DFT results

gas-phase dissociative ionization e⁻ + BMe2(NMe3) → BMe2 + NMe3⁺ + 2 e⁻
functional: ωB97M-V//ωB97X-D3(BJ)
remark: not checked against measurements
minimum energy thermochemically required for the reaction at 0 K: 8.72 eV

an isolated pair of neutral C and N atoms, lowest electronic state found, classical scattering by the repulsive part of the potential, by centre-of-mass energy
functional: scalar-relativistic MP2
remark: not checked against measurements
transport cross section at 100 eV: 1.13 Å²
transport cross section at 300 eV: 0.580 Å²
transport cross section at 1000 eV: 0.204 Å²
transport cross section at 3000 eV: 0.0664 Å²

OH-covered amorphous SiO2 (4.1 nm⁻²), etch step (*O)3SiF + HF(g) + H2O(g) → (*O)2SiF2 + *OH + H2O(g) (HF breaking the Si-O back bond, with H2O as the proton's relay), bonded neighbors of one Si in the initial state: F (1.59 Å), O (1.60 Å), O (1.62 Å), O (1.63 Å), lateral cell area 1.45 nm²
functional: RPBE//r²SCAN+rVV10
remark: not checked against measurements; one patch of a glass that a learned potential made; one site of one small amorphous model; the reference surface relaxed to a lower form; the surface is metastable, as it has a lower form
pre-reaction coadsorption energy of both molecules, negative when bound: -0.75 eV
reaction energy from the separated reactants to the separated products: -0.64 eV
E_rxn at the best site found, isolated reactants to isolated products: -1.30 eV
energy of the adsorbed product state with respect to the separated reactants: -0.87 eV

Br2 adsorbed on hydroxylated m-ZrO2(-111), 4.5 bridging OH nm⁻², coverage 0.75 × 10¹⁴ cm⁻², molecular state
functional: r²SCAN+rVV10
remark: a bond of the surface opens
distortion energy of the surface on adsorption: 0.41 eV
adsorbate preparation energy: 0.12 eV
interaction energy between the deformed adsorbate and the deformed surface: -1.40 eV
dispersion component of the adsorption energy from the nonlocal correlation functional: -0.22 eV
ΔZPE of adsorption: 0.02 eV
largest harmonic wavenumber of the adsorbed species: 251 cm^-1

gas-phase dissociative ionization e⁻ + (SiMe2OMe)2O → CH3OSi(CH3)2OSi(CH3)2OCH2 + H⁺ + 2 e⁻, parent molecule: 1,3-dimethoxytetramethyldisiloxane
functional: PBE0-D3(BJ)//ωB97X-D3(BJ)
remark: not checked against measurements
minimum energy thermochemically required for the reaction at 0 K: 17.54 eV

grain-boundary Bi in fcc Cu (Σ17 symmetric tilt, (410) plane, [001] axis), area per solute atom of 0.79 nm²
functional: r2SCAN
remark: not checked against measurements
solute energy at the most stable free-surface site on either side of the fracture, relative to substitutional solution in bulk Cu (negative = segregates): -3.30 eV

aqueous binding of C4H5NO4²⁻ to [Zn(H2O)6]²⁺ yielding [Zn(C4H5NO4)(H2O)3] + 3 H2O, ligand, in any protonation state: L-aspartate
functional: r²SCAN-D4/SMD//B3LYP-D4 with no outer waters
remark: the same calculation in ωB97M-V/SMD missed its lab check; the method's mean absolute error on like measurements is 8.8 log units
log10 of the complex formation constant at 25 °C: 18.9

diamond cubic Si (Fd-3m), vacancy of Si next to interstitial F, net spin 0 μB at charge +1 and 1 μB at charge 0
functional: HSE06
mass-weighted atomic displacement between the relaxed +1 and 0 charge states: 4.79 amu^½ Å
maximum displacement of any atom between the q = +1 and q = 0 geometries: 0.47 Å

the reaction Si3H8* → SiH3SiH2SiH2* + H* on Si-terminated IrSi(011) (axes b < a < c)
functional: harmonic transition-state theory on RPBE//rev-vdW-DF2
remark: it probably has a faster way to split; no saddle was found on the path
log10 of the reaction probability per incident gas molecule at 300 °C: -7.6

trigonal Te, O(Te)
functional: DD-RSH-CAM
remark: a charge may not be stable; this method missed its lab check
upper limit of the stable charge-state range: 0.00 e
lowest stable charge state: -2 e

gaseous SiClI3
functional: PBE0-D3(BJ)
r(Si–Cl): 2.04 Å
r(Si–I): 2.42 Å

clean Ru(0001) surface, surface Ru atom (bonded to 9 Ru, and to N and Ti of the adsorbate; 0.2 Å above the adsorbate-free surface's top heavy atom) beside intact adsorbed Ti(NMe2)4, adsorption density 0.99 nm⁻²
functional: r²SCAN+rVV10
shortest Ru–Ru bond length: 2.66 Å
maximum bond distance r_max(Ru–Ru): 2.83 Å
distance from surface Ru to the bonded N atom of the adsorbate: 2.17 Å
distance from surface Ru to the bonded Ti atom of the adsorbate: 2.77 Å

Bi solute atom at the [001] symmetric tilt Σ5 (210) grain boundary in face-centred cubic Al, area per solute atom of 0.89 nm²
functional: RPBE
remark: the same calculation in r2SCAN missed its lab check
ΔE_seg for the most stable segregation site, bulk Al substitutional reference (negative = attractive): -1.12 eV

single N-for-O substitution in an amorphous oxide with cation composition In:Ga:Zn = 2:1:3, parent site O, CN = 3: Zn (1.89 Å), In (2.05 Å), In (2.12 Å)
functional: r2SCAN
remark: a learned potential made the glass; not checked against measurements, and a related check on crystals missed; a single hole may be bound too weakly; one site in one model
donor level (+1/0) below E_c: 0.40 eV
acceptor level (0/−1) below E_c: -0.28 eV
donor level (+1/0) above E_v: 0.53 eV
acceptor level (0/−1) above E_v: 1.21 eV

amorphous In-Ga-Zn-O (In:Ga:Zn = 1:1:4), O atom (bonded to 2 In and 1 Ga at 1.83 to 2.15 Å), quenched sample no. 2, free of defects
functional: LAK on r²SCAN geometries
remark: such values missed their lab check; a learned potential made the glass
nuclear quadrupole coupling constant C_Q of ¹⁷O: 3.81 MHz

CoSi2 (Fm-3m), free-standing 3.07 nm thick (111) film, 30 atomic layers, both faces Si-terminated and cut 0.77 Å above the next Co layer, 300 K, current along [10-1]
functional: r2SCAN
remark: not checked against measurements
G_ball/W: 30.0 G₀/nm
ballistic conductance per unit area: 0.757 ×10¹⁵ S/m²
ballistic conductance per area normalized to the bulk value: 0.947
conductivity relative to bulk at the same constant relaxation time: 0.784